DFT results

DFT (r2SCAN) predicts that Sn3Mg2 (Imma, No. 74) has a mean atoms-in-molecules (AIM) charge on Mg of 1.52 e and a mean atoms-in-molecules (AIM) charge on Sn of -1.02 e. r2SCAN+rVV10 gives BePaBaAs3 (P21/m, No. 11) a mean atoms-in-molecules (AIM) charge on Ba of 1.38 e, a mean atoms-in-molecules (AIM) charge on Pa of 1.91 e, a mean atoms-in-molecules (AIM) charge on Be of 1.53 e and a mean atoms-in-molecules (AIM) charge on As of -1.61 e.